formula; symmetry; method; enthalpy of formation [eV atom⁻¹]
O4 Sb1 Tm1; P-1; r2SCAN meta-GGA; -2.66
C14 Cs2 Te3; P1; r2SCAN meta-GGA; -0.20